Simulation summary

* (11-20) Mg2Pb2SnS5 surface (space group R-3m), t_film = 7.9 Å: HSE06 hybrid DFT E_vac − E_VBM 5.34 eV
* copper indium telluride (CuInTe2) (space group Pmn2_1), (100) face, t_film = 11.0 Å: HISS+SOC E_vac − E_VBM 5.25 eV